Computed values

[HSE06] zincblende gallium(III) arsenide, Ta_i center, defect charge +2, spin magnetic moment 3 μB: isotropic on-site force constant of Ta = 9.3 eV/Å²
[HISS] Si dangling bond with three N back-bonds and added SH near the Si3N4 interface on the polar faces of GaN, amorphous Si3N4 on GaN(000-1) (N face), interface no. 2, 1.0 Å from the interface into the Si3N4 (remark: one site in one model; a lower structure may be missing; the passivant also bonds to other atoms; the passivant doesn't stay bonded at the defect; the defect moves or rebonds away from this site; the same calculation in HSE06 missed its lab check): thermodynamic charge-state transition energy (+4/+2) from the valence band top of GaN = 1.20 eV